Computed values

DFT-LDA predicts that a (010)-oriented surface of monoclinic ordered In0.2Al0.8P0.2As0.8 [#8] (4.0 Å film) has an electron affinity of 3.78 eV.

HSE06 hybrid DFT gives a (11-20)-oriented surface of hexagonal ordered K2Mg0.5Cd0.5Sn [#187] (5.2 Å film) an electron affinity of 2.00 eV.

DFT-LDA predicts that a sheet of GeP has an electron affinity of 4.72 eV.

HISS gives a (11-20)-oriented surface of rhombohedral ordered Sc0.4In0.6N [#160] (7.0 Å film) an electron affinity of 3.03 eV.

HISS+SOC predicts that a (11-20)-oriented surface of rhombohedral ordered Cd0.5Zn0.5Se0.75Te0.25 [#160] (4.2 Å film) has an electron affinity of 3.28 eV.

r2SCAN meta-GGA predicts that a freestanding sheet of monoclinic Ge2PtS2Te2 [#12] (1 layer) has an electron affinity of 4.85 eV.

HISS gives a (11-20)-oriented surface of trigonal ordered Cs0.5Rb0.5ZnP [#164] (6.1 Å film) an electron affinity of 2.07 eV.

HSE06 hybrid DFT gives the (010) surface of K2HgCl4 [C2/m] (6.2 Å film) an electron affinity of 2.89 eV.

r2SCAN+D3(BJ) predicts that a freestanding sheet of monoclinic TiBr2 [#12] (4 layers) has an electron affinity of 4.23 eV.

MS1 gives a (010)-oriented surface of monoclinic SrHOBr [#12] (10.6 Å film) an electron affinity of 1.26 eV.

SOGGA predicts that the (001) surface of CsHg2InSe4 [I222] (13.8 Å film) has an electron affinity of 3.95 eV.

SCAN predicts that a (010)-oriented surface of triclinic LiC2HO2 [#2] (9.4 Å film) has an electron affinity of 3.10 eV.